Computed values

| Formula | Space group | Case | Theory | Remark | Result |
|---|---|---|---|---|---|
| Ir5PtSc6 | #65 | neutral scandium antisite on the iridium site (site 1 of 3), 36-atom cell | PBEsol | - | average DOS within approximately ±0.4 eV of the Fermi level 0.504 states/eV per atom |
| Pt2SSe5Ti | #156 | - | r²SCAN+D3(BJ) | - | average DOS within approximately ±0.4 eV of the Fermi level 0.187 states/eV per atom |
| Ir | #139 | scandium on a lattice site, 1 in 36 | PBEsol | - | average DOS within approximately ±0.4 eV of the Fermi level 0.917 states/eV per atom |
| InPb3Zr5 | #193 | molybdenum dopant on a zirconium site (7-fold site), 1 in 20 | LDA | - | average DOS within approximately ±0.4 eV of the Fermi level 0.676 states/eV per atom |
| AlMg2Rh2 | #127 | - | SOGGA | - | average DOS within approximately ±0.4 eV of the Fermi level 0.270 states/eV per atom |
| TaW | P-1 | Zr substituting for Ta (site 3 of 4), 1 in 16 | HSE06 | - | average DOS within approximately ±0.4 eV of the Fermi level 0.605 states/eV per atom |
| Mg5NiPRh5 | #1 | far pair | r²SCAN | - | average DOS within approximately ±0.4 eV of the Fermi level 0.296 states/eV per atom |
| CaCuSn | #157 | - | rVV10 | - | average DOS within approximately ±0.4 eV of the Fermi level 0.475 states/eV per atom |
| CuMn5S8 | #216 | - | HSE06 | - | average DOS within approximately ±0.4 eV of the Fermi level 0.299 states/eV per atom; spin polarization near the Fermi level 98.65 %; largest on-site spin moment 3.978 μ_B |
| B2FeTa2 | #127 | phosphorus dopant on a boron site, 1 in 12 | HSE06 | - | average DOS within approximately ±0.4 eV of the Fermi level 0.214 states/eV per atom; spin polarization near the Fermi level -8.43 %; largest on-site spin moment 2.743 μ_B |
| AsSc2Te | #12 | - | rMS-RPBEl | - | average DOS within approximately ±0.4 eV of the Fermi level 0.441 states/eV per atom |
| Sb5Ti11 | #5 | neutral boron in an interstitial position, 32-atom cell | GAM | - | average DOS within approximately ±0.4 eV of the Fermi level 0.980 states/eV per atom |
| CaZn | #63 | neutral hydrogen in an interstitial position, 24-atom cell | r²SCAN+D4 | - | average DOS within approximately ±0.4 eV of the Fermi level 0.676 states/eV per atom |
| SrAu3Ag2 | P6/mmm | - | r²SCAN+SOC | - | average DOS within approximately ±0.4 eV of the Fermi level 0.373 states/eV per atom |
| CoTi | #71 | - | vdW-DF2 | - | average DOS within approximately ±0.4 eV of the Fermi level 0.650 states/eV per atom |
| Al3CuPt4Sr2 | #115 | - | BLYP | - | average DOS within approximately ±0.4 eV of the Fermi level 0.441 states/eV per atom |
| cubic Al3Ti | - | mercury dopant on an aluminum site, 1 in 24 | rVV10 | - | average DOS within approximately ±0.4 eV of the Fermi level 0.549 states/eV per atom |
| FeNb6Sn2 | #157 | antimony dopant on a tin site, 1 in 6 | HSE06 | - | average DOS within approximately ±0.4 eV of the Fermi level 0.500 states/eV per atom |
| ordered GaAs0.4Sb0.6 | #8 | - | r²SCAN | - | average DOS within approximately ±0.4 eV of the Fermi level 0.034 states/eV per atom |
| LaRhZn11 | #2 | - | SOGGA | - | average DOS within approximately ±0.4 eV of the Fermi level 0.370 states/eV per atom |
| Ir23Nb8Ta | #123 | - | PBEsol | - | average DOS within approximately ±0.4 eV of the Fermi level 0.470 states/eV per atom |
| Bi3Ca5 | #193 | neutral missing bismuth atom, 32-atom cell | r²SCAN+SOC | - | average DOS within approximately ±0.4 eV of the Fermi level 0.332 states/eV per atom |
| GaMg2 | #190 | tin dopant on a magnesium site (13-fold site), 2.78% Sn | HSE12s | - | average DOS within approximately ±0.4 eV of the Fermi level 0.296 states/eV per atom |
| BiO4Pd2 | #2 | tin dopant on a bismuth site, 1 in 4 | v2-sregTM | - | average DOS within approximately ±0.4 eV of the Fermi level 0.211 states/eV per atom |
| C15 Cr2Ti | - | - | r²SCAN+rVV10 | - | average DOS within approximately ±0.4 eV of the Fermi level 0.578 states/eV per atom |
| cubic Al3Pu | - | neutral missing plutonium atom, 32-atom cell | HSE12 | not the ground state | average DOS within approximately ±0.4 eV of the Fermi level 0.347 states/eV per atom; spin polarization near the Fermi level 12.18 %; total spin moment ms of the cell 35.94 μ_B; largest on-site spin moment 4.750 μ_B |
| Au2PtY | #119 | neutral platinum antisite on the gold site (site 1 of 2), 36-atom cell | HSE06 | - | average DOS within approximately ±0.4 eV of the Fermi level 0.256 states/eV per atom |
| Ga3ZnZr2 | #166 | neutral zinc antisite on the gallium site, 24-atom cell | HSEsol+SOC | - | average DOS within approximately ±0.4 eV of the Fermi level 0.405 states/eV per atom |
| La3In4Ge | I4/mcm | Tl substituting for In, 1 in 16 | HSE06 | doubtful: the cells may differ in a second way, such as a distortion that only some of them made, so their differences needn't come from the stated change | average DOS within approximately ±0.4 eV of the Fermi level 0.477 states/eV per atom |
| AuCa4Ga3 | #25 | silver dopant on a gold site, 1 in 4 | PBEsol | - | average DOS within approximately ±0.4 eV of the Fermi level 0.655 states/eV per atom |
| Hf5Te4 | #87 | indium dopant on a hafnium site (13-fold site), 1 in 15 | N12 | - | average DOS within approximately ±0.4 eV of the Fermi level 0.579 states/eV per atom |
| Pt3S4Se4Ta | #156 | iodine dopant on a sulfur site (site 4 of 4), 1 in 12 | MS1 | - | average DOS within approximately ±0.4 eV of the Fermi level 0.183 states/eV per atom |